## Ca$_3$Al$_2$Si$_2$ (space group No. 71), (010) surface, 6.7 Å thick film
LDA results
remark: doubtful: it includes the strain energy of another functional's geometry
surface energy: 1.05 J/m2